Simulation summary

| formula | symmetry | case | method | remark | result |
|---|---|---|---|---|---|
| gas-phase reaction BH2(CF3) → BH(CF3) + H | - | - | a collision-limit estimate on ωB97M-V//PBE0-D3(BJ) | not checked against measurements | log10 of an upper bound on the high-pressure rate constant in s⁻¹ (200 °C) -33.2; log10 of an upper bound on the high-pressure rate constant in s⁻¹ (300 °C) -24.4; log10 of an upper bound on the high-pressure rate constant in s⁻¹ (400 °C) -18.3 |
| amorphous Ga$_2$O$_3$ (a-Ga$_2$O$_3$) | - | Ga atom (neighbours O at 1.89, 1.96, 2.04 and 2.07 Å; H at 1.52 Å; nearest metal Ga at 2.86 Å; 1.52 Å from the defect) at interstitial H (charge -1; as H on metal; nearest metals Ga at 1.5 Å, Ga at 2.9 Å, Ga at 2.9 Å, Ga at 3.0 Å and Ga at 3.3 Å) | r²SCAN ΔSCF | not checked against measurements; a learned potential made the glass; usually not the lowest form at this charge; without the cell's charged background, about 0.2 eV higher per unit of positive charge | core-level Ga 2p binding-energy shift (relative to its element's mean in the defect-free film) -0.83 eV |
| non-crystalline In–Ga–Zn oxide with [In]:[Ga]:[Zn] = 4:1:1 | - | O atom (bonded to 3 In; to 3 In and 1 Ga without the defect; 2.80 Å from the defect) at an O vacancy (charge 0; the missing O was bonded to 1 In and 2 Ga; nearest metals Ga at 1.4 Å, In at 1.9 Å, Ga at 2.0 Å, In at 3.5 Å and In at 3.6 Å) | r2SCAN | not checked against measurements; a learned potential made the glass; with the core hole its sign may differ | initial-state O 1s binding-energy shift (relative to its element's mean in the defect-free film) -0.54 eV; initial-state O 1s binding-energy shift (relative to the same atom without the defect) -0.29 eV |
| RuAl(110) (clean surface) | - | Cl atom (in Cl2Sn; bonded to Sn) of reacted SnCl4 (split into Cl2Sn (on Ru) and 2 × Cl (on Al and Ru)), coverage = 1.00/nm2 | RPBE ΔSCF on r²SCAN+rVV10 geometries | its lab check passed, but had no case like this; other products may be lower; a charge-transfer final state, so the main line may lie higher | core-level Cl 2p3/2 binding energy (from the Fermi level, calibrated to one measured line) 198.05 eV |
| gaseous IrH(C2H4)(CH3O)Cp | - | - | ωB97X-D3(BJ) | - | dipole moment 3.72 D |
| 3C-SiC | F$\bar{4}$3m | zinc-for-silicon substitution (Zn$_{Si}$), 1E20 defects/cc, defect charge -2, free-carrier scattering off | HSE06 (partly with r²SCAN force constants) + T-matrix and Boltzmann transport | the same calculation in r2SCAN missed its lab check on dopants that give free carriers; the defect's scattering is probably a little low | mean phonon-defect scattering rate (2 THz) 0.22 ns⁻¹; mean phonon-defect scattering rate (3 THz) 1.9 ns⁻¹; mean phonon-defect scattering rate (4 THz) 17 ns⁻¹; mean phonon-defect scattering rate (6 THz) 250 ns⁻¹; mean phonon-defect scattering rate (8 THz) 74 ns⁻¹; mean phonon-defect scattering rate (12 THz) 88 ns⁻¹ |
| an O vacancy with added S near the interface of amorphous SiO2 on amorphous InGaZnO4 | - | 1.3 Å into the amorphous InGaZnO4 from interface 1 | HISS | one site in one model; a lower structure may be missing; includes a wider rearrangement of the stack; not checked against measurements | binding energy (positive if bound) relative to a free S atom (charge +2 before and after) 2.03 eV; binding energy (positive if bound) relative to a free S atom (Fermi level at the VBM of amorphous InGaZnO4) 6.23 eV; binding energy (positive if bound) relative to a free S atom (Fermi level at mid-gap of amorphous InGaZnO4) 2.67 eV |
| bare Ru(0001) facet | - | reaction OMe* + H* → MeOH (ligand's removal by adsorbed hydrogen; following MeOH → OMe* + H*), surface cell area 1.01 nm² | transition-state theory on r²SCAN+rVV10 | not checked against measurements | log10 of the rate constant of crossing the barrier in s⁻¹ (100 °C) -6.4; log10 of the rate constant of crossing the barrier in s⁻¹ (200 °C) -2.2; log10 of the rate constant of crossing the barrier in s⁻¹ (300 °C) 0.6; log10 of the rate constant of crossing the barrier in s⁻¹ (400 °C) 2.6 |
| bare non-crystalline InGaZnO$_4$ | - | C atom (in C4H10Ga; bonded to 2 H, C and Ga; C-C 1.53 Å, C-Ga 1.99 Å) of reacted GaEt3 (split into C4H10Ga (on O) and C2H5 (on Ga)), coverage = 0.86/nm2 | PBEsol ΔSCF on r²SCAN+rVV10 geometries | its lab check passed, but had no case like this; one small patch, and a learned potential made the glass; other products may be lower | core-level C 1s binding energy (from the vacuum level of the adsorbate-free surface, calibrated to one measured line) 289.36 eV |
| gaseous NbF5(NH3) | - | name: amminepentafluoroniobium | ωB97X-D3(BJ) | - | largest F-Nb-N angle 179 degrees |
| Hdmap adsorbed on Si-terminated NiSi2(111) | - | Hdmap: 1-dimethylamino-2-propanol | rev-vdW-DF2 | - | zero-point energy change on adsorption 0.06 eV; net Bader charge on the adsorbate -0.01 e; work function change on adsorption (one adsorbate per 1.15 nm²) -1.36 eV; highest harmonic wavenumber of the adsorbate 3675 cm-1 |
| amorphous In-Zn oxide (In:Zn = 1:3) | - | Zn atom (bonded to 4 O; to 5 O without the defect; 3.30 Å from the defect) at interstitial H (charge -1; as a hydroxyl; nearest metals Zn at 2.4 Å, Zn at 2.5 Å, Zn at 2.6 Å, Zn at 2.6 Å and Zn at 2.7 Å) | r2SCAN | such values missed their lab check; a learned potential made the glass; it may ionize in a larger cell; metals trap two of the electrons, and in HSE06 such forms are almost never as stable as charge +1; the sign means little, as η is near 1 | quadrupole coupling C_Q of ⁶⁷Zn 10.7 MHz; field-gradient asymmetry η 0.98 |
| ligand-exchange pathway from Zn(CH3)2 + AlCl3 to Zn(CH3)Cl + Al(CH3)Cl2 in the gas phase | - | - | ωB97X-D3(BJ) | - | reaction entropy at 298 K and 1 bar 10.2 J/(mol K); zero-point contribution to the reaction enthalpy 1.2 kJ/mol |
| (CH$_3$)$_3$CNH$_2$/Mo(321) | - | - | detailed balance with unit sticking on optB88-vdW//rev-vdW-DF2 | the same calculation in rev-vdW-DF2 missed its lab check on binding energies | log10 of the desorption rate constant in s⁻¹ (200 °C) 1.2; log10 of the desorption rate constant in s⁻¹ (300 °C) 4.0; log10 of the desorption rate constant in s⁻¹ (400 °C) 5.9 |
| zb-AlN:Hf with Hf on 18.8% of cation sites and compensating cation vacancies on 6.25% | - | unstressed, disorder represented by a single Al$_{36}$Hf$_9$N$_{48}$ quasirandom cell | r²SCAN+rVV10 | - | volume per cation site 22.12 Å³ |
| Σ51 (551)[1-10] symmetric tilt grain boundary in CsCl-type RhAl | - | - | RPBE | not checked against measurements | grain boundary energy 1.276 J/m² |
| Ti(NH)I3 adsorbed on N/Ti-terminated TiN(100) | - | - | rev-vdW-DF2 | - | net Bader charge on the adsorbate -0.91 e; work function change on adsorption (one adsorbate per 1.07 nm²) 1.24 eV; highest harmonic wavenumber of the adsorbate 3411 cm-1 |
| bare (110)-oriented tungsten surface | - | O atom (bonded to Mo, and to 3 W of the surface) of intact adsorbed MoO2Cl2, coverage = 0.88/nm2 | RPBE ΔSCF on r²SCAN+rVV10 geometries | not checked against measurements; partly dissociated, with a bond stretched by over 18%; at best metastable, as a reacted form is lower | core-level O 1s binding-energy shift (relative to O bonded to Mo in gaseous MoO2Cl2, after adding the adsorbate-free surface's work function) -2.43 eV |
| the gas-phase ion-pair formation e⁻ + MoOF4 → MoF4⁺ + O⁻ + e⁻ | - | - | ωB97M-V//ωB97X-D3(BJ) | not checked against measurements; unsure, as CCSD(T) disagrees | thermochemical threshold energy at 0 K 13.66 eV |
| the reaction Ir(acac)(CO)2(g) + Al(CH3)3(g) → IrAl(s) + CH3C(O)CHCCH2(g) + 2/3 CH3CCH(g) + 3 CO(g) + 11/3 H2(g) | - | acac: acetylacetonate | optB88-vdW//rev-vdW-DF2 | this method missed its lab check, putting depositions too far uphill | electronic reaction energy 5.19 eV; reaction free energy with each gas at 1 bar (200 °C) 0.34 eV; reaction free energy with each gas at 1 bar (300 °C) -0.48 eV; reaction free energy with each gas at 1 bar (400 °C) -1.31 eV |
| gaseous Zn(NEtMe)2 | - | name: bis(ethylmethylamido)zinc | PBE0-D3(BJ)//ωB97X-D3(BJ) | not checked against measurements; the ion is at best metastable | adiabatic electron affinity -0.07 eV; anion vertical detachment energy 1.09 eV |
| aqueous oxidation of the Si-H bond of Si(NH2)3-H (a cluster model of hydrogen-rich nitride or polysilazane) by H2O2 | - | 1 M etchant, +3 explicit H2O, multi-step oxidation | LC-ωPBE-D3(BJ)/SMD//B3LYP-D4 | this method missed its lab check | Gibbs energy of the fourth intermediate relative to the separated reactants (adduct, 25 °C) -25.1 kJ/mol; Gibbs energy of the fifth transition state relative to the separated reactants (H-O forms, Si-H breaks, O-O breaks and H transfer, 25 °C) 44.9 kJ/mol; Gibbs energy of the product complex relative to the separated reactants (25 °C) -468.2 kJ/mol |
| wurtzite-type Ga$_{0.75}$Sc$_{0.25}$N with gadolinium substituted on 8.33% of the cation sites | - | unstressed, disorder represented by a single Ga$_{32}$Sc$_{12}$Gd$_4$N$_{48}$ quasirandom cell | HSE06 | not checked against measurements | electromechanical coupling kt² 10.5 % |
| gas-phase reaction Ru(acac)3 → Ru(acac)2 + acac | - | acac: acetylacetonate | ωB97M(2)//PBE0-D3(BJ) | not checked against measurements | reaction enthalpy at 298 K 340.5 kJ/mol |
| GaN | P6$_3$mc | ordered substitutional alloy with In occupying 1/2 of the Ga sites, hexagonal wurtzite, P3m1-symmetric GaInN$_2$ cell with no net charge, containing pure In (0001) atomic layers, stretched along [0001], free of lateral and shear stress | r2SCAN | - | transverse strain (perpendicular to the load and to [2-1-10], at 15% tensile strain) -2.0 %; transverse strain (perpendicular to the load and to [2-1-10], at 16.2% tensile strain) -1.9 %; transverse strain (perpendicular to the load and to [2-1-10], at 17.5% tensile strain) -1.8 % |
| reaction RhO(EtCp)* → RhO* + (EtCp)* on Rh(211) | - | - | optB88-vdW//rev-vdW-DF2 | the same calculation in rev-vdW-DF2 missed its lab check; a bond is so stretched that an adsorbate may be little more than its pieces; the saddle has no imaginary mode on a rigid slab; the barrier may be far too high, as the path may not begin at the reactant's lowest pose | activation barrier from the adsorbed reactant 0.34 eV |
| interstitial W in amorphous Ti$_{42}$C$_{17}$N$_{41}$ | - | largest interstitial voids as initial sites, relaxed, arithmetic mean over sites | RPBE on r²SCAN geometries | not checked against measurements; a learned potential made the glass; the glass settled further at some sites | solution energy (against bulk W) 1.13 eV |
| fcc Co | - | nickel substitutional (Ni$_{Co}$) | PBEsol | - | local moment on the solute 0.7 μB; change in the total moment from the defect -1.0 μB |
| entrance-channel complex of the gas-phase Ni(CO)$_3$ + H$_2$O → NiH(OH)(CO)$_3$ oxidative addition | - | in the singlet electronic state | PW6B95-D3(BJ)//ωB97X-D3(BJ) | not checked against measurements | enthalpy at 298 K relative to the separated reactants -12.9 kJ/mol |
| isolated neutral Ga–I diatomic system | - | lowest-energy state found, separate α and β spatial orbitals | scalar-relativistic r²SCAN | - | net number of unpaired spins (1.4 Å apart) 0.00; net number of unpaired spins (1.5 Å apart) 0.00; net number of unpaired spins (1.6 Å apart) 0.00; net number of unpaired spins (1.8 Å apart) 0.00; net number of unpaired spins (2 Å apart) 0.00; net number of unpaired spins (2.2 Å apart) 0.00 |
| H-terminated Si$_{0.5}$Ge$_{0.5}$(100)-(2×1) surface with one H per dimer atom | - | etch step Cl2(g) → Cl (on a further Ge) + Cl (on a further Si), with the surface's Ge-Si parted (the first reaction of Cl2 near the Ge-Si dimer bond of (*Si)2(*SiH)GeH), initial bond lengths at one Ge site: Ge–H 1.54 Å, Ge–Si 2.40, 2.41, 2.44 Å, cell area 1.22 nm² | RPBE//r²SCAN+rVV10 | r2SCAN+rVV10 missed its lab check on barriers; another bond may react more easily; one random arrangement of the alloy | activation barrier (from the adsorbed state) 0.37 eV; transition-state energy (relative to the separated reactants) 0.45 eV; reverse barrier 2.83 eV; overall barrier (largest rise from any state to a later one) 0.45 eV |
| aqueous silicon nitride etch step in which water breaks the Si-N bond of the model cluster Si(OH)$_3$-NH$_2$ with the help of ethylene diamine | - | 3 additional explicit water molecules, 1 M etchant, associative mechanism | ωB97M-V/SMD//B3LYP-D4 | this method missed its lab check; ωB97M-V's Si-N barriers are far below those from measured etch rates | gas-phase electronic part of the Gibbs energy barrier at 25 °C -34.2 kJ/mol; continuum solvation part of the Gibbs energy barrier at 25 °C 12.9 kJ/mol; zero-point part of the Gibbs energy barrier at 25 °C 13.3 kJ/mol; thermal enthalpy part of the Gibbs energy barrier at 25 °C -1.2 kJ/mol; entropic (-TΔS) part of the Gibbs energy barrier at 25 °C 51.1 kJ/mol |